Computed values

HSE gives Fr3KBr3Cl in Amm2 a mean distance from Cl to its 6 nearest neighbours of 3.573 Å.